| crystal | space group | case | functional | remark | average volume per atom [Å3/atom] |
|---|---|---|---|---|---|
| oxygen | C2/m | - | rVV10 | - | 11.8 |
| MnPbO3 | R-3 | - | r2SCAN meta-GGA | - | 15.8 |
| CsKRb2Mg4P4 | I4mm | (100) plane strained biaxially by +2% | r2SCAN meta-GGA | - | 28.0 |
| Hf2NiAl | Pmm2 | - | DFT (PBEsol) | - | 17.1 |
| InGa5Al2O12 | P1 | - | r2SCAN meta-GGA | doubtful: the cell isn't fully relaxed | 10.0 |
| Al4SnAs2Se | I-42m | - | r²SCAN0 | - | 24.4 |
| NbP4 | C2/c | - | r2SCAN meta-GGA | - | 17.4 |
| ScMoV4 | F-43m | - | HSE06 hybrid DFT | - | 14.9 |
| Mg2PdAg | Fm-3m | - | BEEF-vdW | - | 17.7 |
| MoV2S6 | R-3 | - | SCAN+rVV10 | - | 17.4 |
| CaSn4S5 | Immm | - | DFT (PBEsol) | - | 23.6 |
| BaAu2SiTe3Se | P1 | +0.8% uniaxial strain along [100] | DFT (PBEsol) | - | 29.9 |
| Zr2Pt2GaP | I-42d | - | DFT (PBEsol) | - | 18.8 |
| MgZr4Cu | P4/mmm | - | r2SCAN meta-GGA | - | 21.3 |
| Cr3MnSn2 | P4mm | - | HSE06 hybrid DFT | - | 13.8 |
| PbWF6 | P312 | - | r2SCAN meta-GGA | - | 17.0 |
| Na3LiBr4 | Pm-3m | - | r2SCAN meta-GGA | - | 25.2 |
| Zr5In | P-62m | - | optB86b-vdW | - | 22.5 |
| CaMnRhP2 | I-4m2 | +1% axial strain in the [100] direction | HSE06 hybrid DFT | - | 15.2 |
| Ba3Al2MoO9 | P-3m1 | - | DFT-LDA | - | 11.9 |
| Zn4SSe3 | I-42m | +1% axial strain in the [001] direction | Stillinger-Weber (force field) | - | 22.2 |
| NaZnSeH | R-3m | - | PET-OMat-S+D3(BJ) (machine-learned potential) | - | 17.7 |
| GaSiP | R3m | - | PET-OMAD-S (machine-learned potential) | - | 20.1 |
| Sc3CuO6 | P-1 | - | r2SCAN meta-GGA | - | 10.8 |